DFT results

SnNi2Sb (space group P-6m2), +2.25% biaxial strain in the (11-20) plane, other dimensions held | MS1 | calculated energy gap: 0.00 eV